DFT results

single lead adatom on a bare TiN(100) surface by r2SCAN+rVV10 (remark: the program warned about an electronic state) -> nearest N neighbor distance in the transition-state geometry of the most favorable hop 2.65 Å, saddle-point height over the outermost atom of the clean surface, lowest-energy hopping path 2.21 Å, Bader charge at the transition state for the most favourable hop 0.04 e, abs(μ_spin) on the adatom (Hirshfeld, easiest-hop saddle) 0.00 Bohr magnetons
single Sb atom adsorbed on the pristine β-Si3N4(0001) surface by r2SCAN+rVV10 (remark: the surface is metastable, as it has a lower form) -> d_min(adatom–N) at the lowest-energy adsorption site 2.10 Å, Δz from the clean surface's topmost atom, at the most stable binding site 1.03 Å, Bader charge at the preferred adsorption site 0.90 e, magnitude of the Hirshfeld atomic spin population N↑ − N↓ of the adatom at the minimum-energy site 0.04 Bohr magnetons
Fe/W2N(001) (single adatom, clean surface, tetragonal β-Mo2N structure type) by rev-vdW-DF2 (remark: the surface is metastable, as it has a lower form) -> nearest N neighbor distance in the transition-state geometry of the most favorable hop 2.36 Å, saddle-point height over the outermost atom of the clean surface, lowest-energy hopping path 1.63 Å, Bader charge at the transition state for the most favourable hop 0.03 e, abs(μ_spin) on the adatom (Hirshfeld, easiest-hop saddle) 2.97 Bohr magnetons
lone magnesium adatom on a hexagonal BN monolayer by r2SCAN+rVV10 -> d_min(adatom–N) at the lowest-energy adsorption site 3.84 Å, Δz from the clean surface's topmost atom, at the most stable binding site 3.57 Å, Bader charge at the preferred adsorption site 0.06 e, magnitude of the Hirshfeld atomic spin population N↑ − N↓ of the adatom at the minimum-energy site 0.00 Bohr magnetons